DFT results

bare (110) face of molybdenum, reaction TaCl5 → TaCl4* + Cl* at a full inhibitor layer of aniline (bound by aniline → C6H6N* + ½ H2; 2.6 per nm²), less one molecule per cell,, 1.54 nm² slab cell, gas phase at 10 Pa; transition-state theory on optB88-vdW//r²SCAN+rVV10 (remark: not checked against measurements; the product can fall back, so it assumes a further step that takes 1 s; with estimated vibrations); log10 of the net turnover frequency in s⁻¹ at 250 °C, neglecting competing reactions -5.4; log10 of the net turnover frequency in s⁻¹ at 400 °C, neglecting competing reactions -4.2; log10 of the net turnover frequency in s⁻¹ at 550 °C, neglecting competing reactions -3.4
gaseous ZnMe2(NCMe), name: (acetonitrile)dimethylzinc; ωB97M-V//ωB97X-D3(BJ) (remark: not checked against measurements; the ion is at best metastable; a dipole-bound anion wouldn't show in this basis); adiabatic EA -0.16 eV
amorphous Ga-Zn oxide (Ga:Zn = 2:1), O atom (bonded to 2 Ga and 1 Zn at 1.81 to 1.93 Å), defect-free, quenched sample 1; HSE06 on r²SCAN geometries (remark: such values missed their lab check; a learned potential made the glass); NQCC C_Q for ¹⁷O 5.44 MHz
reaction Pt(CO)3(NH3)(g) + e⁻ → Pt(CO)2(NH3)(g) + CO⁺(g) + 2e⁻; B2GP-PLYP-D3(BJ)//ωB97X-D3(BJ) (remark: not checked against measurements); thermochemical threshold at 0 K 14.79 eV
otherwise H-passivated (110) surface of Si, band of the Si-H stretch of SiH bonded to two Cl and Si (one mode per cell) at the reacting site after the step SiHCl3(g) → SiHCl2* + Cl* (at two bonded surface atoms (bare Si and bare Si)), 1.3 nm² supercell; DFT (PBEsol) (remark: not checked against measurements; the product may have lower forms); IR intensity per cell from the dynamic dipole normal to the surface 0.0 km/mol
first transition state in the aqueous cleavage of the Ge-O bond of GeCl(OH)2-OGeH3 (a cluster model of GeO2) by H2O2 (keeping its O-O bond), 3 further explicit waters, etchant at 1 mol/L, associative path; at this point: Ge-O forms and H transfer; B3LYP-D4/C-PCM; Ge–O(leaving group) distance 1.794 Å; magnitude of the imaginary frequency ν‡ 535 cm-1; d(Ge–O) of the forming bond 2.076 Å; forming bond–leaving group bond angle 84 deg
α-cristobalite SiO2(101) surface with a coverage of 4.9 F/nm², etch step (*O)SiF3 + HF(g) → *OH + SiF4(g) (HF breaking the last Si-O back bond; once the site has reacted with 2 HF), 1.63 nm² supercell; r²SCAN+rVV10; Si-F distance at the transition state (a bond that the reaction forms) 1.82 Å; O-H distance at the transition state (a bond that the reaction forms) 1.18 Å; scissile F–H bond length in the transition structure 1.21 Å; scissile Si–O bond length in the transition structure 1.77 Å; lower bound on the imaginary frequency of the transition state 865 cm-1
NiSi (Pnma), W on Si's site; RPBE on r²SCAN geometries (remark: not checked against measurements); solution energy of W relative to bulk W and bulk Si 3.05 eV
aqueous cleavage of the Hf-O bond of Hf(OH)3-OZr(OH)3 (a cluster model of doped or mixed HfO2) by water, hydrolysis pathway, in pure water, 3 extra water molecules treated explicitly; ωB97M-V/SMD//B3LYP-D4 (remark: this method missed its lab check; includes the metal's uptake of water; the metal may hold too few waters; forms with a further bridge, which can be much lower, were left out); electronic energy change on forming the reactant complex from the isolated reactants -142.9 kJ/mol; transition-state electronic energy for Hf–O bond cleavage relative to separated reactants -87.7 kJ/mol; electronic energy of the post-reactive complex measured from the reactants at infinite separation -88.9 kJ/mol
gaseous (CF3)2C=CH2⁺, doublet, cation of: hexafluoroisobutene; ωB97X-D3(BJ); zero point energy (ZPE) 1.651 eV
O-precovered Ir(111) (9.7 × 10¹⁴ O cm⁻²): O2* → 2 O*, 1.03 nm² surface supercell; harmonic transition-state theory on r²SCAN+rVV10//rev-vdW-DF2 (remark: the same calculation in rev-vdW-DF2 missed its lab check on clean surfaces' barriers; the layer rearranges into a higher form than its reference, and a lower one may exist; the barrier may be too high, as the path starts above the reactants' lowest state; the search may have missed a lower arrangement of the layer); lg(k_fwd/s⁻¹) at 200 °C 9.1; lg(k_fwd/s⁻¹) at 300 °C 9.8; lg(k_fwd/s⁻¹) at 400 °C 10.2
a-InGaO (In:Ga = 1:5), O atom (bonded to 1 In and 2 Ga; 2.89 Å from the defect) at an O vacancy holding one H (charge -1; as H on metal; the missing O was bonded to 3 Ga; nearest metals Ga at 1.8 Å, Ga at 1.9 Å, Ga at 2.2 Å, Ga at 3.3 Å and Ga at 3.9 Å); r2SCAN meta-GGA (remark: not checked against measurements; a learned potential made the glass; metals trap two of the electrons, and in HSE06 such forms are almost never as stable as charge +1; without the cell's charged background, about 0.2 eV higher per unit of positive charge; with the core hole its sign may differ); O 1s binding energy shift in the initial-state approximation, relative to the O mean in the pristine film 0.10 eV; O 1s BE shift (initial state only, same atom, defective minus pristine) 0.18 eV
InGaZnO4 in a low-density amorphous state at 5.53 g/cm³, 11 O atoms (those within 4 Å of the defect) at an O vacancy holding one H (charge -1; as H on metal; the missing O was bonded to 1 Ga and 2 Zn; nearest metals Ga at 1.6 Å, Zn at 2.4 Å, Zn at 2.8 Å, Zn at 3.3 Å and Ga at 3.3 Å); r2SCAN meta-GGA (remark: not checked against measurements; a learned potential made the glass; metals trap two of the electrons, and in HSE06 such forms are almost never as stable as charge +1; without the cell's charged background, about 0.2 eV higher per unit of positive charge); average initial-state O 1s core-level binding energy shift relative to the same atoms in the defect-free structure -0.14 eV
bare (0001) face of ruthenium, dicarbonyl(cyclopentadienyl)(ethyl)ruthenium adsorbed on a full inhibitor layer of acetic acid (bound by AcOH → C2H3O2* + ½ H2; 7.6 per nm²), 1.57 nm² surface unit cell; r²SCAN+rVV10 (remark: not checked against measurements); molecular E_ads, negative for exothermic adsorption -0.49 eV
polar orthorhombic (Pca21) ZrO2 with Sc on 6.25% of the cation sites and compensating vacancies on 1.56% of the O sites, (111) film at +3% biaxial strain, one quasi-random Zr30Sc2O63 cell; r²SCAN+rVV10 (remark: the polar phase is strongly distorted); cell volume normalised by the number of cation sites 34.94 Å3; mean polar shift of the anions from ideal fluorite positions 0.208 Å; mean biaxial stress (tension positive) 7.2 GPa
the aqueous oxidation of the Ge-H bond of GeH(GeH3)2-H (a cluster model of germanium) by peracetic acid, 3 further explicit waters, etchant at 1 mol/L, one-step oxidation; LC-ωPBE-D3(BJ)/SMD//B3LYP-D4 (remark: this method missed its lab check; B3LYP-D4 and ωB97M-V disagree, so the saddle may be misplaced; ωB97M-V's barriers for Ge and SiGe are far above those from measured etch rates); Gibbs free energy barrier at 25 °C (largest rise from the reactants or any preceding minimum) 143.0 kJ/mol; per-bond log10 TST rate (rate in s⁻¹) for 1 M etchant at T = 25 °C -12.3
gaseous Si(OMe)3(OAc), name: (acetato)trimethoxysilane; ωB97M-V//ωB97X-D3(BJ) (remark: not checked against measurements); vertical IP 10.37 eV; adiabatic IP 9.35 eV
ligand redistribution NbBr5(g) + Si2H6(g) → NbHBr4(g) + SiH3SiH2Br(g); ωB97M-V//ωB97X-D3(BJ) (remark: not checked against measurements); activation enthalpy at 298 K relative to the separated reactants on the singlet surface 56.9 kJ/mol
γ2′-AuCd, single-crystalline, (110) top surface, I ∥ [001], specularity parameter p = 0 at all surfaces; r²SCAN + a Boltzmann size-effect model (remark: not checked against measurements; its bulk resistivity comes from a calculation that missed its lab check); 295 K resistivity of a square nanowire, 5 nm × 5 nm cross-section 30.3 μΩ cm; 295 K resistivity of a square nanowire, 10 nm × 10 nm cross-section 18.8 μΩ cm; 295 K resistivity of a square nanowire, 20 nm × 20 nm cross-section 13.2 μΩ cm
•Si≡C3 defect near the Al2O3/4H-SiC(0001) interface, 0.8 Å into the 4H-SiC from interface 1, the Si face, (0001), of 4H-SiC against Al2O3, total charge 0, reaction: Si• + HF → Si-F + H; HSE06 + transition-state theory with a kT/h prefactor (remark: one path at one site in one model; a route with other bond changes is lower; not checked against measurements); log10 of the forward rate constant (s⁻¹) from the ZPE-corrected barrier at 125 °C 1.6; log10 of the forward rate constant (s⁻¹) from the ZPE-corrected barrier at 400 °C 6.4; log10 k_−1 (k_−1 in s⁻¹, reverse step, ZPE-corrected) at 125 °C 2.6; log10 k_−1 (k_−1 in s⁻¹, reverse step, ZPE-corrected) at 400 °C 7.0
V_O in a-In-Ga-Zn-O (In:Ga:Zn = 1:3:6), 154-atom model no. 4, EF = E_CBM, chemical potential from ½O2; HISS (remark: a learned potential made the glass; not checked against measurements; corrected for the glass's own relaxation); E_f + Em (lowest formation energy, long-range migration barrier), q = +2 4.98 eV
amorphous InGaZnO_x (In/Ga/Zn molar ratio 2/3/1), Ga atom (bonded to 4 O; 3.69 Å from the defect) at an O vacancy holding one H (charge +1; as H on metal; the missing O was bonded to 1 In and 2 Ga; nearest metals Ga at 1.8 Å, In at 2.2 Å, Ga at 2.9 Å, Ga at 3.4 Å and Ga at 3.6 Å); r2SCAN meta-GGA (remark: such values missed their lab check; a learned potential made the glass; includes a lasting rearrangement of the glass); C_Q (e²qQ/h) of ⁷¹Ga -25.7 MHz; asymmetry parameter of the nuclear quadrupole interaction 0.60
amorphous In-Ga oxide (In:Ga = 3:1), O atom (bonded to 3 In and 1 Ga at 1.93 to 2.29 Å), defect-free, quenched sample 4; HSE06 on r²SCAN geometries (remark: such values missed their lab check; a learned potential made the glass); NQCC C_Q for ¹⁷O 2.85 MHz
the reaction CH2CCH* → CH2C* + CH* on Co(0001); harmonic transition-state theory on r²SCAN+rVV10//rev-vdW-DF2 (remark: the same calculation in rev-vdW-DF2 missed its lab check on barriers); lg(k_fwd/s⁻¹) at 200 °C -1.0; lg(k_fwd/s⁻¹) at 300 °C 1.5; lg(k_fwd/s⁻¹) at 400 °C 3.2; log10(k_rev/s⁻¹) at 300 °C, per site at unit coverages 7.9
the gas-phase dissociation AlMe(SiMe3)⁺ → AlMe + SiMe3⁺; ωB97M-V//ωB97X-D3(BJ) (remark: not checked against measurements); D(0 K) 1.83 eV
zincblende Ge0.5Si0.5 (No. 216), Mn incorporated on the Si sublattice (Mn_{Si}), ordered host lattice, charge-neutral defect with 3 unpaired electron spins, N_defect = 1 x 10^20 cm^-3; r²SCAN + T-matrix and Boltzmann transport (remark: this method missed its lab check; leaves out scattering by the defect's spin or reorientation; rough, as its electronic state depends on the k-points; the real, disordered material conducts heat much less well; sensitive to a small gap between the defect's levels); suppression of the phonon thermal conductivity at 300 K 78 %; 300 K thermal resistivity rise due to defects 27 m K/kW
isolated slab with 7 metal-atom layers built from bulk ferroelectric Pca21 ZrO2 in the (100) orientation, without surface passivation, polar axis along [001]; r²SCAN+rVV10 (remark: not checked against measurements); average bond length of 2-fold coordinated surface O 2.02 Å; mean Bader charge of 2-coordinate oxygen at the surface -1.27 e; average bond length of 3-fold coordinated surface O 2.10 Å; mean Bader charge of 3-coordinate oxygen at the surface -1.32 e; average bond length of 4-fold coordinated surface O 2.24 Å; mean Bader charge of 4-coordinate oxygen at the surface -1.35 e
gas-phase reaction TaEtF4 → TaEtF3 + F; PBE0-D3(BJ); R(Ta-F_LG) in the reactant, LG = leaving group 1.878 Å; sum of Wiberg-Mayer bond orders to the leaving ligand 0.80; relaxed force constant of the dissociating bond 436 N/m; Q_Bader(L), L = leaving ligand, reactant geometry -0.68 e; vertical bond dissociation energy, electronic energy only 668 kJ/mol
beta-Si3N4, Ir interstitial (Ir_{i}), ground-state structure at each charge state q; HSE06 hybrid DFT (remark: the supercell may bias an open shell's anisotropy; not checked against measurements); change in formation energy per unit tensile biaxial strain in the (001) plane for charge state +1 with the Fermi level at the valence band maximum -67 meV/%; slope of defect formation energy vs. tensile strain, uniaxial stress along [100], charge +1, Fermi level at the valence band edge -19 meV/%
the reaction SiH2OCH(CH3)2* → CH3CH(CH3)O* + SiH2* on Si-terminated C54-TiSi2(111); rev-vdW-DF2; d(O–Si) at the transition state for the bond being cleaved 2.69 Å; transition-state imaginary-mode wavenumber with immobile slab atoms, sign dropped 25 cm-1; net charge on the adsorbate at the saddle point (Bader partitioning) -0.82 e; zero-point energy contribution to the forward activation barrier -0.05 eV
Ta (No. 229), stretched along [111], otherwise unconstrained; r2SCAN meta-GGA (remark: the structure may change to another form before the highest stress; past the first instability in r2SCAN); lateral strain normal to both the tensile axis and [1-10] at 22.5% elongation -6.2 %; lateral strain normal to both the tensile axis and [1-10] at 25% elongation -6.6 %; lateral strain normal to both the tensile axis and [1-10] at 27.5% elongation -7.0 %; lateral strain normal to both the tensile axis and [1-10] at 30% elongation -7.4 %; lateral strain normal to both the tensile axis and [1-10] at 32.5% elongation -7.8 %; lateral strain normal to both the tensile axis and [1-10] at 35% elongation -8.3 %
zinc-blende InAs (F-43m), interstitial Cl, with the pure elements as reservoirs; r²SCAN+rVV10 with HSE06 band edges (remark: a lower state may be missing; not checked against measurements); formation energy for EF in the middle of the band gap 0.35 eV; favored charge state for the Fermi level at the gap center 1 e